DFT results

Compound, Symmetry, Theory, Shear modulus [GPa], Modulus of elasticity [GPa], Poisson's coefficient ν, ρ [g/cm3], Bulk modulus [GPa], Universal elastic anisotropy (A_U)
YNi5Si3, "Pnma, #62", r2SCAN, 75.5, 198, 0.31, 6.73, 178, 0.48
Fe3Ga, "Pm-3n, #223", r2SCAN, 51.1, 137, 0.34, 7.99, 144, 5.3
Nd6Mg23C, "Fm-3m, #225", r2SCAN, 26.0, 64.8, 0.25, 3.21, 42.5, 0.85
Ta2NbO7F, "Cmmm, #65", r2SCAN, 124, 320, 0.29, 7.33, 248, 1.7